Q: What does LAK on r²SCAN geometries give for a Zn atom (bonded to 4 O and 1 H; to 5 O without the defect; 1.89 Å from the defect) at an O vacancy with one H 2.2 Å away (charge -1; as H on metal; the missing O was bonded to 1 Ga and 3 Zn; the metals nearest to the vacant site are Zn at 1.5 Å, Zn at 1.9 Å, Zn at 2.1 Å, Ga at 2.3 Å and Ga at 3.4 Å) in amorphous Ga-Zn-O with Ga:Zn = 1:1 (remark: such values missed their lab check; a learned potential made the glass; the structure isn't a minimum in HSE06; metals trap two of the electrons; the sign means little, as η is near 1)?
A: The ⁶⁷Zn NMR quadrupolar coupling parameter C_Q is -15.5 MHz.

Task: estimate the HSE06 ΔSCF result for an O atom (bonded to 2 Si at 1.58 to 1.59 Å with an angle of 161°; 4.7 Å from the defect's centre; 4.9 Å into the amorphous SiO2 from the interface) at an O vacancy (charge 0; 2.0 Å into the amorphous SiO2 from the interface) in a stack of SiO2/4H-SiC(11-20) (remark: atoms' shifts narrowly missed their lab check; one small model of the interface).
Answer: oxygen 1s binding energy minus its average over the interior of the amorphous SiO2 lacking the defect -0.04 eV

Q: What does ωB97M-V//ωB97X-D3(BJ) give for the gas-phase dissociative ionization e⁻ + Ru(vtms)(CO)3 → Ru(CO)3 + SiMe3(vinyl)⁺ + 2 e⁻ (vtms: vinyltrimethylsilane) (remark: not checked against measurements)?
A: The thermochemical threshold Eth(0 K) is 10.82 eV.

Task: estimate the r²SCAN-D4/SMD//B3LYP-D4 result for SiGe etching by aqueous HF2⁻ plus NH4⁺ (cluster GeH3-SiH3, Ge-Si bond broken) (3 extra explicit H2O, [preassociated etchant] = 1 M, direct route, no adduct) (remark: this method missed its lab check; the change with temperature is unreliable; ωB97M-V's barriers for Ge and SiGe are far above those from measured etch rates).
Answer: log10 of the pseudo-first-order Eyring rate constant per bond in s⁻¹ at 80 °C and 1 mol/L preassociated etchant -11.7

Q: What does r²SCAN on r²SCAN+rVV10 geometries give for a C atom (bonded to 3 H and C; C-C 1.53 Å) of intact adsorbed tBuNH2 on Ir(111) with a quarter monolayer of O adsorbed at fcc hollows in a (2×2) pattern (surface concentration Γ = 0.98 nm⁻²) (remark: the hole is probably overscreened in this small cell)?
A: The QTAIM charge of C in the presence of the core hole, including the hole's charge is -1.12 e and the gain in QTAIM electron population of the adsorbate due to the core hole (exaggerates the charge transfer) is 0.30.

Task: estimate the GGA-PBEsol result for cubic carborundum (F-43m, cubic) (compression ∥ [110], all other σij = 0) (remark: not checked against measurements; in r2SCAN an instability sets in before the peak).
Answer: first-peak true compressive stress of the perfect crystal 118.7 GPa and compressive ε_eng at σ_peak 20 %

Task: estimate the r²SCAN result for an O atom (bonded to 4 In; 3.46 Å from the defect) at interstitial H (charge +1; as a hydroxyl; nearest metals In at 2.6 Å, In at 2.8 Å, In at 2.9 Å, In at 2.9 Å and In at 3.1 Å) in amorphous In-Zn-O with In:Zn = 5:1 (remark: such values missed their lab check; a learned potential made the glass).
Answer: C_Q(¹⁷O) -3.43 MHz and quadrupolar asymmetry parameter ηQ 0.84

Q: What does r²SCAN-D4/SMD//B3LYP-D4 give for the Ti-O bond-breaking reaction in aqueous etching of Ti silicate by the F⁻ ion (cluster model TiF3-OSi(OH)3) (3 addl. explicit H2O, 1 M etchant, alt. path (not lowest found), ligand association at the metal first) (remark: this method missed its lab check; the vibrations don't confirm a saddle; the metal has fewer neighbors than in many solids, so may react far more easily than its film; the metal may hold too few waters; ωB97M-V's barriers on metals are below measured ones; forms with a further bridge, which can be much lower, were left out)?
A: The overall free-energy barrier ΔG‡ (25 °C, largest climb from the reactants or any earlier minimum) is 47.3 kJ/mol.

Task: estimate the r²SCAN+rVV10 result for m-phase Hf0.5Zr0.5O2 (P21/c) containing scandium at 9.38% and vanadium at 9.38% of all cations (zero pressure, one Hf13Zr13Sc3V3O64 SQS).
Answer: mean static dielectric constant at fixed strain 22.2, minimum principal value of the static relative permittivity tensor at fixed strain 16.9, ε2^S (static, ε1^S ≤ ε2^S ≤ ε3^S, principal values) 23.6 and ε_max^S (static, largest principal value) 26.0

Q: What does HSE06 on r²SCAN geometries give for an O atom (bonded to 1 Ga and 3 Zn; 2.92 Å from the defect) at interstitial H (charge +1; as a hydroxyl; nearest metals Ga at 2.4 Å, Zn at 2.6 Å, Zn at 2.7 Å, In at 2.7 Å and Ga at 3.0 Å) in In-Ga-Zn oxide (amorphous, 2:1:3 metal atomic ratio) (remark: such values missed their lab check; a learned potential made the glass; the sign means little, as η is near 1)?
A: The C_Q(¹⁷O) is -2.05 MHz.

Q: What does r²SCAN+rVV10 give for vacancy-compensated In-doped ZrO2 in the antipolar Pbca structure, 6.25% In on cation sites, 1.56% V_O on O sites (polar-phase (001) in-plane lattice, ε∥ = +2%, this phase in its lowest-energy epitaxial orientation, single quasirandom Zr30In2O63 supercell) (remark: not checked against measurements)?
A: The shortest lattice parameter of the pseudocubic cell is 4.961 Å, the intermediate pseudocubic lattice parameter is 5.170 Å and the largest pseudocubic lattice parameter is 5.375 Å.

Task: estimate the HSE result for Zn-vacancy-assisted migration of Zn-site Mg in zincblende zinc monosulfide (path: the lowest for long-range travel, charge -2) (remark: a rival form or path lies close; not checked against measurements).
Answer: migration volume (positive if pressure raises the barrier) -3.2 Å^3, dE_m/dε for in-plane biaxial strain, (001) plane (ε > 0 in tension, min. over orientations) -29 meV/%, rate of change of the diffusion barrier with equibiaxial tensile strain in the (001) plane, highest value over orientations 95 meV/%, lowest (signed) strain coefficient of the migration energy among orientations, under uniaxial tension along [110] -15 meV/% and (∂Em/∂ε)_max over orientations, uniaxial stress along [110], tension positive 67 meV/%

Q: What does B3LYP-D4/C-PCM with no outer waters give for [Ta(C2O4)2(OH)2(H2O)]⁻ dissolved in water (pentagonal bipyramidal, singlet, ligand bound by 4 carboxyl O; ligand, in any protonation state: oxalate)?
A: The O-H bond distance (most positive H) is 0.972 Å, the E_ZPE is 275.1 kJ/mol and the number of atoms coordinated to Ta is 7.

Q: What does r²SCAN give for an H atom (of a hydroxyl; nearest O at 0.989 and 1.80 Å; its O has Ga at 1.92 Å (which has 5 O), Ga at 1.95 Å (4 O)) at interstitial H (charge +1; as a hydroxyl; nearest metals Ga at 2.4 Å, Ga at 2.4 Å, Ga at 2.4 Å, Ga at 2.5 Å and Ga at 2.9 Å) in amorphous Ga-Zn-O with Ga:Zn = 5:1 (remark: such values missed their lab check, which had only other elements; a learned potential made the glass)?
A: The ²H quadrupole coupling constant C_Q is 0.217 MHz and the quadrupolar asymmetry parameter ηQ is 0.11.

Q: What does r²SCAN give for Au_Al in alpha-aluminum(III) oxide (M_tot = 1 μ_B at q = -1, M_tot = 0 μ_B at q = -2) (remark: the carrier changes its orbital on the way; from an extrapolated curve; such barriers missed their lab check, and real ones can be far lower)?
A: The classical thermal barrier for hole capture from the 1D configuration-coordinate model, starting charge state -2 is 0.85 eV.

Task: estimate the r²SCAN result for a Ga atom (bonded to 4 O; 3.55 Å from the defect) at interstitial H (charge -1; as H on metal; nearest metals Ga at 1.5 Å, Ga at 2.5 Å, Ga at 2.8 Å, Ga at 3.2 Å and Ga at 3.4 Å) in amorphous Ga2O3 (remark: not checked against measurements; a learned potential made the glass; usually not the lowest form at this charge; without the cell's charged background, about 0.2 eV higher per unit of positive charge; with the core hole its sign may differ).
Answer: initial-state Ga 1s core-level binding energy shift relative to the Ga average in the defect-free film 0.23 eV and Ga 1s BE shift (initial state only, same atom, defective minus pristine) -0.20 eV

Q: What does r²SCAN ΔSCF on r²SCAN+rVV10 geometries give for a surface Ta atom (bonded to 10 Ta, and to 2 Cl of the adsorbate; 0.1 Å above the adsorbate-free surface's top heavy atom; one of 2 alike) beside reacted MoCl5 (split into Mo (on Ta) and 5 × Cl (on Ta)) on bare Ta(110) slab (surface concentration Γ = 0.81 nm⁻²) (remark: its lab check passed, but had no case like this; other products may be lower)?
A: The Ta 4f7/2 BE (vs. EF, one-point calibration to experiment) is 22.24 eV, the Ta 4f7/2 CLS relative to the substrate component is 0.68 eV, the initial-state part of BE(Ta 4f7/2) − BE(substrate Ta 4f7/2) is 0.77 eV and the final-state (screening) contribution to the Ta 4f7/2 binding energy shift from the substrate line is -0.09 eV.

Task: estimate the GGA-PBEsol result for vacancy-compensated Tb-doped ZrO2 in the antipolar Pbca structure, 12.5% Tb on cation sites, 3.12% V_O on O sites (zero pressure, one Zr28Tb4O62 SQS) (remark: not checked against measurements; 4f levels left out).
Answer: calculated bandgap energy (counting any defect levels) 3.64 eV

Task: estimate the PBEsol on r²SCAN geometries result for Cr_Ta in hexagonal tantalum(III) nitride (P-62m, hexagonal) (energetically preferred site among the inequivalent ones) (remark: not checked against measurements; may not be converged with the cell's size).
Answer: solution energy of Cr relative to bulk Cr and bulk Ta 1.84 eV

Task: estimate the rev-vdW-DF2 result for COOH* on Mo(110) at an EtCp precoverage of 2.3 nm⁻² (1.75 nm² of surface per periodic cell) (remark: this method missed its lab check on clean surfaces; the clean surface's cell may differ in width).
Answer: weakening of adsorption relative to the clean surface (positive if weaker) 0.29 eV

Task: estimate the r²SCAN result for an In atom (bonded to 5 O; 3.35 Å from the defect) at interstitial H (charge +1; as a hydroxyl; nearest metals In at 2.5 Å, In at 2.7 Å, In at 2.9 Å, In at 3.2 Å and In at 3.3 Å) in amorphous In-Ga-O with In:Ga = 3:1 (remark: not checked against measurements; a learned potential made the glass; without the cell's charged background, about 0.2 eV higher per unit of positive charge; with the core hole its sign may differ).
Answer: initial-state In 1s core-level binding energy shift relative to the In average in the defect-free film 0.44 eV and In 1s BE shift (initial state only, same atom, defective minus pristine) 0.20 eV

Task: estimate the HSE result for Ag_i in β-trisilicon tetranitride (P63/m, hexagonal) (charge 0, spin 1/2, about C3h symmetry, nucleus: Ag with 9 N at 2.53 to 2.86 Å and 3 Si at 2.71 Å, part of the defect and with the most spin) (remark: transition-metal guests' couplings missed their lab check; the orbital term is left out, and may be large).
Answer: axial component b of the ¹⁰⁷Ag hyperfine tensor (A∥ = A_iso + 2b) -1.54 MHz

Task: estimate the r²SCAN+rVV10 result for the etch step (*Ge)(*Si)GeH2 → the surface without it + GeH2(g) (GeH2 leaving; once the site has reacted with 1 H2) on H/Si0.5Ge0.5(100)-(2×1) at a coverage of one H on each dimer atom (at the Ge that starts bonded to H at 1.53, H at 1.54, Si at 2.39 and Ge at 2.43 Å, whose 2.39 Å bond breaks, whose 2.43 Å bond breaks, 1.22 nm² cell) (remark: one random arrangement of the alloy).
Answer: ZPVE correction to the reaction energy with the products desorbed and separated -0.17 eV

Task: estimate the r²SCAN result for an O atom (bonded to 3 Ga; 2.81 Å from the defect) at an O vacancy holding one H (charge +1; as H on metal; the missing O was bonded to 2 In and 2 Ga; nearest metals Ga at 1.9 Å, Ga at 2.2 Å, In at 2.4 Å, In at 2.4 Å and Zn at 3.5 Å) in amorphous In-Ga-Zn oxide (In:Ga:Zn = 2:3:1) (remark: not checked against measurements; a learned potential made the glass; without the cell's charged background, about 0.2 eV higher per unit of positive charge; with the core hole its sign may differ).
Answer: initial-state O 1s core-level binding energy shift relative to the O average in the defect-free film -0.83 eV and O 1s BE shift (initial state only, same atom, defective minus pristine) 0.08 eV

Q: What does GGA-PBEsol give for the band of the C-C stretch of CH bonded to two C and Pt (mixed with the bend of CH bonded to two C and Pt; the 2nd highest in wavenumber of 4 such; one mode per cell) at the reacting site after the step Pt(MeCp)Me3 → C9H15Pt* + H* (Pt(MeCp)Me3 dissociates at a C-H bond of the ring's methyl) on Ru(0001) + 1/4 ML O (hcp hollows, 2×2) (cell covering 1.0 square nanometres) (remark: the product may have lower forms)?
A: The mean bond length ⟨r⟩ of the stretching bonds is 1.426 Å.

Task: estimate the r²SCAN result for an O atom (bonded to 2 In, 1 Ga and 1 Zn; 3.68 Å from the defect) at interstitial H (charge +1; as a hydroxyl; nearest metals Zn at 2.4 Å, In at 2.5 Å, Zn at 2.5 Å, Ga at 2.6 Å and Zn at 2.7 Å) in In-Ga-Zn oxide (amorphous, 3:2:1 metal atomic ratio) (remark: not checked against measurements; a learned potential made the glass; without the cell's charged background, about 0.2 eV higher per unit of positive charge; with the core hole its sign may differ).
Answer: initial-state O 1s core-level binding energy shift relative to the O average in the defect-free film 0.84 eV and O 1s BE shift (initial state only, same atom, defective minus pristine) 0.15 eV

Task: estimate the r²SCAN+rVV10 result for the band of the Si-O stretch of OH bonded to La and Si (mixed with the Si-O stretch of OH bonded to Si; the lower in wavenumber of 2 such; one mode per cell) at the reacting site after the step La-O-H* + HfCl4 → La-O-HfCl3* + HCl (earlier: LaCp3 binds at O-H and loses Cp as CpH, then H2O replaces the grafted group's Cp with OH, releasing CpH (twice)) on α-cristobalite SiO2(101) with a single-silanol density of 4.9 nm⁻² (cell covering 1.6 square nanometres) (remark: such values missed their lab check in r2SCAN+rVV10; the product may have lower forms).
Answer: harm. freq. 886 cm^-1 and harmonic freq. (deuterated, H → D) 886 cm^-1

Task: estimate the r²SCAN+rVV10 on r²SCAN geometries result for an Hf atom inserted into amorphous InGaZnO4 (EF at midgap) (remark: not checked against measurements; a learned potential made the glass; the cell was lower at charge +3, which isn't counted).
Answer: equilibrium charge state 4 e

Q: What does r²SCAN ΔSCF on r²SCAN+rVV10 geometries give for a Si atom (in SiH3; bonded to 3 H, and to C of the surface) of reacted SiH4 (split into SiH3 (on C) and H (on C)) on bare diamond(100), with symmetric dimers (2×1) (surface concentration Γ = 0.99 nm⁻²) (remark: not checked against measurements; other products may be lower)?
A: The Si 2p3/2 binding energy shift relative to Si bonded to 4 H in gas-phase SiH4 is -1.17 eV, the initial-state term of ΔEB(Si 2p3/2) relative to Si attached to 4 H in SiH4 gas is 0.75 eV and the Si 2p3/2 core-level shift minus its initial-state part, relative to Si bonded to 4 H in gas-phase SiH4 is -1.92 eV.

Task: estimate the DD-PBE0 on HSE06 geometries result for N_O-Ca_Hf in monoclinic hafnium(IV) oxide (charge -2, spin 1/2, on the O site with 4 Hf at a mean 2.20 Å, about C1 symmetry, nucleus: Ca with 6 O at 2.18 to 2.36 Å and 1 N at 2.48 Å, part of the defect, 2.48 Å from the atom with the most spin).
Answer: ⁴³Ca quadrupolar coupling constant CQ 1.77 MHz and atomic spin population (Voronoi partitioning) 0.026 electrons

Q: What does GGA-PBEsol give for W substituting for Al at the coincidence interface of NiAl(110) with Ru(0001) (one solute atom per 0.93 nm², matched at 8:15 surface cells, rotated by 30°, Ru strained by -0.2% and -2.2%) (remark: the same calculation in r2SCAN missed its lab check; an idealized interface, with no sites tried inside the Ru; the conductor would break within itself first)?
A: The change in ideal work of separation per segregant atom, Rice-Wang thermodynamic model, segregant on the Ru fracture surface (negative if embrittling) is 2.65 eV.

Q: What does PBEsol on HSE06 geometries give for N_O-Ge_Y in cubic yttrium sesquioxide (Ia-3, cubic) (charge +1, spin 1/2, on the Y site with 6 O at a mean 2.28 Å, about C1 symmetry, nucleus: O with 1 Ge at 1.83 Å and 3 Y at 2.38 to 2.48 Å, 2.84 Å from the atom with the most spin)?
A: The isotropic hyperfine parameter a for ¹⁷O is -3.88 MHz, the ¹⁷O anisotropic HFCC A_aniso (A∥ = A_iso + 2A_aniso) is -4.33 MHz, the CQ(¹⁷O) is -4.71 MHz and the atomic spin population (Voronoi partitioning) is 0.025 electrons.